Formula & Space group & System & Method & Remark & Result \\
\hline
*CH₃N(CH₂)CH₂CH₂N(CH₃)CH₃ → *CH₃N(CH)CH₂CH₂N(CH₃)CH₃ + *H on the Al/Ni-terminated NiAl(110) facet & - & - & r2SCAN+rVV10//rev-vdW-DF2 & not checked against measurements & reaction energy (each species adsorbed separately) 0.08 eV \\
TaSi2 & P6222 & Ge on Si's site & RPBE + defect scattering theory & not checked against measurements & residual resistivity in the dilute limit (averaged over directions) 0.869 μΩ cm per at.% \\
perovskite-phase SrTiO₃ with Zr occupying 1 of the Ti sites in 4 formula units & - & biaxially strained (001) film, ε = -1%, space group P1, pseudo-cubic frame with a ≤ b & r2SCAN+rVV10 & this method missed its lab check; for one orientation of the dopants; the cell is polar, so this may be a frozen ferroelectric's response; r2SCAN+rVV10 missed a lab check of how strain shifts anatase's soft mode; omits the quantum motion that keeps real SrTiO3 non-polar & soft-mode frequency along a 31 cm-1; soft-mode frequency along b 31 cm-1; soft-mode frequency along c 165 cm-1; soft-mode share of the ionic permittivity along a 0.15; soft-mode share of the ionic permittivity along b 0.38; soft-mode share of the ionic permittivity along c 0.14 \\
Ni₂Si & Pnma & Si excess of 0.2 at.% & r2SCAN + dilute-defect thermodynamics & this method missed its lab check on diffusion in compounds; a lower path may exist & effective activation energy at 300 °C of diffusion by the Si vacancy, formation plus migration (along c) 5.12 eV; effective activation energy at 300 °C of diffusion by the Ni antisite-vacancy pair, formation plus migration (along c) 8.52 eV; effective activation energy at 300 °C of diffusion by the divacancy, formation plus migration (along c) 3.68 eV \\
CH₂OH* on Ru(0001) at an EtCp precoverage of 1.3 nm⁻² & - & surface cell area 1.59 nm² & r2SCAN+rVV10//rev-vdW-DF2 & the same calculation in rev-vdW-DF2 missed its lab check on clean surfaces & formation energy (against CH4(g), H2O(g) and H2(g)) 0.80 eV \\
amorphous multicomponent oxide with In, Ga and Zn cations in a mole ratio of 1:1:4 & - & O atom (neighbours Ga at 1.82 Å (which has 4 O), Zn at 1.92 Å (4 O), In at 2.15 Å (4 O); 2.68 Å from the defect) at an O vacancy (charge +2; the missing O was bonded to 2 Ga and 1 Zn; nearest metals Zn at 2.6 Å, Ga at 3.0 Å, Zn at 3.1 Å, Ga at 3.1 Å and In at 3.1 Å), spectral broadening 1 eV, measured ZnO peak used as the energy calibration standard & r2SCAN with half a core hole & not checked against measurements; a learned potential made the glass; includes a lasting rearrangement of the glass & peak cross-section of the O K-edge absorption (1st of 3 peaks) 1.10 Mb; peak cross-section of the O K-edge absorption (2nd of 3 peaks) 1.16 Mb; peak cross-section of the O K-edge absorption (3rd of 3 peaks) 0.52 Mb \\
adsorbate-free Si(001)-(2×1) & - & neutral P atom on Si's site, 2.36 nm² surface cell & HSE06-D3(BJ)//r2SCAN+rVV10 & r2SCAN+rVV10 missed its lab check; its electronic state is in doubt & segregation energy from the ninth atomic layer to the sixth atomic layer (negative if favourable) -0.14 eV \\
gas-phase dissociative electron attachment e⁻ + tBu-dad → (CH3)3CNCH⁻ + (CH3)3CNCH & - & parent molecule: 1,4-di-tert-butyl-1,4-diazabutadiene & B2GP-PLYP-D3(BJ)//ωB97X-D3(BJ) & not checked against measurements & thermochemical threshold energy at 0 K 3.27 eV \\
α-quartz SiO₂ & P3₂21 & Al–C complex (Al_Si–C_Si), charge 0, spin 1/2, about C1 symmetry, nucleus: C with 3 O at 1.24 to 1.30 Å, part of the defect, 2.52 Å from the atom with the most spin & hybrid DFT (HSE06) & - & principal ¹³C hyperfine value (smallest in size) -0.90 MHz; principal ¹³C hyperfine value (middle in size) -1.18 MHz; principal ¹³C hyperfine value (largest in size) 1.85 MHz; core-polarization part of the isotropic ¹³C hyperfine coupling 0.06 MHz \\
2H-MoS₂ & - & F-on-S substitution (F_S), 2H polytype, at the measured lattice, charge -1, atom: S with 3 Mo at 2.39 to 2.43 Å, 3.5 Å from the defect & DFT (r2SCAN) & - & Bader charge of S (ground state) -0.67 e; change in the Bader charge of S (from the perfect crystal) -0.04 e \\
YPd2In & Fm-3m & - & RPBE + Boltzmann transport with electron-phonon scattering & the same calculation in r2SCAN missed its lab check; the lattice has imaginary phonons at 295 K in one or more functionals & phonon-limited resistivity at 295 K 21.2 μΩ cm; electron mean free path at 295 K, as ρλ over the phonon-limited resistivity 5.06 nm \\
amorphous multicomponent oxide with In, Ga and Zn cations in a mole ratio of 3:1:2 & - & Zn atom (bonded to 4 O at 1.88 to 2.05 Å), pristine, quenched model 2 & LAK on r2SCAN geometries & such values missed their lab check; a learned potential made the glass & quadrupole coupling C_Q of ⁶⁷Zn -22.2 MHz \\
gas-phase reaction BiH2(NiPr2) → BiH2(NHiPr) + propene & - & - & ωB97M-V//PBE0-D3(BJ) & not checked against measurements & reaction enthalpy at 298 K 62.3 kJ/mol; Gibbs energy of reaction at 298 K and 1 bar 6 kJ/mol; Gibbs energy of reaction at 500 K and 1 bar -33 kJ/mol; Gibbs energy of reaction at 700 K and 1 bar -72 kJ/mol \\
Cl_O defect in melt-quenched amorphous InGaZnO₄ (quench rate: 3 K/ps) & - & O site, defect-free cell: d(O–Ga) = 1.88 Å, d(O–Zn) = 2.02, 2.10 Å, d(O–In) = 2.29 Å & hybrid DFT (HSE06) & a learned potential made the glass; not checked against measurements; one site in one model; includes a lasting rearrangement of the glass & reaction energy of filling the O vacancy (negative if favourable) (from ½Cl2, charge 0 when empty and +1 when filled, Fermi level at the conduction band minimum) -2.15 eV; reaction energy of filling the O vacancy (negative if favourable) (from ½Cl2, charge +2 when empty and +1 when filled, Fermi level at the conduction band minimum) -1.77 eV \\
adsorbed Co(CH₂CHCH₂)(CO)₃ on Co/Si-terminated CoSi₂(110) & - & - & rev-vdW-DF2 & this method missed its lab check & adsorption energy (negative if bound) -0.53 eV; formation energy (against Co(s), CH4(g), H2O(g) and H2(g)) 8.52 eV \\
C2H4 adsorbed on Si-terminated NiSi2(111) & - & - & r2SCAN+rVV10//rev-vdW-DF2 & the same calculation in rev-vdW-DF2 missed its lab check on binding energies & harmonic free energy of adsorption at 10 Pa (200 °C) -0.06 eV; harmonic free energy of adsorption at 10 Pa (300 °C) 0.20 eV; harmonic free energy of adsorption at 10 Pa (400 °C) 0.45 eV \\
Nb(N(CH₃)₂)5 adsorbed on NbSi₂(101̄2) terminated by a plane of Si atoms & - & - & detailed balance with unit sticking on optB88-vdW//rev-vdW-DF2 & the same calculation in rev-vdW-DF2 missed its lab check on binding energies & log10 of the desorption rate constant in s⁻¹ (200 °C) 6.5; log10 of the desorption rate constant in s⁻¹ (300 °C) 8.5; log10 of the desorption rate constant in s⁻¹ (400 °C) 9.9 \\
isolated neutral Ru–Bi atom pair & - & zero of energy at infinitely separated atoms, lowest electronic state obtained & scalar-relativistic CCSD(T) & not checked against measurements; lacks spin-orbit coupling, which matters here & interaction energy (1.2 Å apart) 134.5 eV; interaction energy (1.4 Å apart) 57.77 eV; interaction energy (1.8 Å apart) 7.744 eV; interaction energy (2 Å apart) 1.324 eV; interaction energy (2.2 Å apart) -1.127 eV; interaction energy (2.4 Å apart) -1.786 eV \\
hydroxylated wurtzite ZnO(0001), with 5.6 bridging OH per nm² & - & surface Zn atom (bonded to 3 O, and to Cl of the adsorbate; 1.4 Å below the adsorbate-free surface's top heavy atom) beside the adsorbed product of the step O-H* + AlCl3 → O-AlCl2* + HCl, coverage 0.92 per nm² & r2SCAN ΔSCF on r2SCAN+rVV10 geometries & its lab check passed, but had no case like this; the slab has an unscreened polarization field; the product may have lower forms & final-state (screening) part of the Zn 2p3/2 shift (relative to the substrate's own line) 0.04 eV \\
gas-phase oxidative addition Mo(CH2CHCH2)Cp(CO) + NH3 → MoH(CH2CHCH2)(NH2)Cp(CO) & - & - & transition-state theory with Eckart tunneling on PW6B95-D3(BJ)//ωB97X-D3(BJ) & the same calculation in ωB97M-V missed its lab check on rates; may be far slower at low pressure & log10 of the rate constant in cm³ molecule⁻¹ s⁻¹ (100 °C, high-pressure limit) -19.3; log10 of the rate constant in cm³ molecule⁻¹ s⁻¹ (200 °C, high-pressure limit) -18.2; log10 of the rate constant in cm³ molecule⁻¹ s⁻¹ (300 °C, high-pressure limit) -17.4; log10 of the rate constant in cm³ molecule⁻¹ s⁻¹ (400 °C, high-pressure limit) -16.8 \\
gas-phase dissociative ionization e⁻ + ZnMeEt → ZnEt + CH3⁺ + 2 e⁻ & - & - & r2SCAN-D4//ωB97X-D3(BJ) & not checked against measurements & thermochemical threshold energy at 0 K 13.01 eV \\
hydroxylated monoclinic HfO₂(1̄11) surface (2.3 terminal OH/nm², 2.3 bridging OH/nm²) & - & surface Hf atom (bonded to 7 O; 1.8 Å below the adsorbate-free surface's top heavy atom) beside reacted BuPO3H2 (split into C4H10O3P (on Hf) and H (on O)), coverage = 0.76/nm2 & r2SCAN+rVV10 & other products may be lower & shortest bond length Hf-O 2.05 Å; longest bond length Hf-O 2.29 Å \\
the reaction SiF* → F* + Si* on Ir(111) & - & - & harmonic transition-state theory on RPBE//rev-vdW-DF2 & - & log10 of the forward rate constant in s⁻¹ (200 °C) -10.2; log10 of the forward rate constant in s⁻¹ (300 °C) -6.1; log10 of the forward rate constant in s⁻¹ (400 °C) -3.3; log10 of the backward rate constant in s⁻¹ (300 °C, per site at unit coverages) 11.6 \\
elementary step cyclo[CH₂CH₂CH₂CH₂CH₂CH₂]_ads → cyclo[CH₂CH₂CH₂CH₂CH₂CH]_ads + H_ads at the Al-terminated Al₃Ti(110) surface & - & - & RPBE//rev-vdW-DF2 & - & energy of the transition state relative to the gas-phase reactant 2.11 eV \\
LaCl3(10-10) & - & reaction La* + 3 Cl* + HI(g) → La vacancy + LaCl2I(g) + HCl(g) at a top La atom (originally bonded to 8 Cl), 1.96 nm² cell & HSE06-D3(BJ)//r2SCAN+rVV10 & r2SCAN+rVV10 missed its lab check on which materials etch & overall reaction energy per atom removed 5.08 eV \\
reaction N2* → 2 N* on Al-terminated θ-CuAl2(001) & - & - & RPBE//rev-vdW-DF2 & the surface itself rearranges; the reactant is unbound in this method, so this means little & activation barrier from the adsorbed reactant 0.78 eV \\
the reaction CH2CHC(O)CHCHCCH* → CHCHC(O)CHCHCCH* + H* on Mo(110) & - & - & optB88-vdW//rev-vdW-DF2 & the same calculation in rev-vdW-DF2 missed its lab check & activation barrier from the adsorbed reactant 0.62 eV; energy of the transition state relative to the gas-phase reactant -6.32 eV \\
interstitial O₂ molecule in a-InGaO with In:Ga = 1:2 & - & cavity-adjacent position occupied in the 0 charge state by spin-triplet O₂, both O atoms uncoordinated by metal & DD-PBE0 & a learned potential made the glass; not checked against measurements, and a related check on crystals missed; one site in one model; includes a lasting rearrangement of the glass & transition level below conduction band (0/-2) 1.05 eV; transition level below conduction band (0/-1) 1.00 eV; transition level below conduction band (-1/-2) 1.09 eV \\
a shorted capacitor of tetragonal (P4mm) BaTiO3 (001) between Cr(001) electrodes & - & 17 cation planes thick, ending in TiO2, bcc Cr strained to fit the film, abrupt single-domain model & spin-polarized r2SCAN+rVV10 on geometries relaxed without spin & the same calculation in r2SCAN+rVV10 missed its lab check; sensitive to spin; carriers spilled into the film in r2SCAN+rVV10, so barriers and fields reflect a pinned band edge, not the interface; includes any change in the interface's bonding & change in the electron barrier on polarization switching (pointing away from the electrode minus toward it) 0.18 eV \\
Ba₂Bi & I4/mmm & crystal structure from r2SCAN & DFT (PBEsol) & without dispersion, so weakly bound layers or chains may lie too far apart & mean Fermi velocity 3.08 ×10⁵ m/s \\
otherwise H-covered Si(001)-2×1 & - & band of the Ge-Si stretch of SiH3 bonded to Ge (2 modes per cell) at the reacting site after the step Si2H6(g) → SiH3* + SiH3* (at neighbouring atoms of two dimers in one row (bare Ge and bare Ge)), 2.4 nm² cell & r2SCAN+rVV10 & not checked against measurements; this method's intensities are noisy on Si and Ge, and weak ones by twofold or more; the product may have lower forms & infrared intensity (per cell, field normal to the surface) 0.0 km/mol \\
amorphous In-Ga oxide (In:Ga = 1:1) & - & O atom (bonded to 2 In and 1 Ga; 3.83 Å from the defect) at interstitial H (charge +1; as a hydroxyl; nearest metals In at 2.7 Å, In at 2.7 Å, In at 2.9 Å, Ga at 2.9 Å and In at 3.0 Å) & HSE06 on r2SCAN geometries & such values missed their lab check; a learned potential made the glass & quadrupole coupling C_Q of ¹⁷O 4.02 MHz \\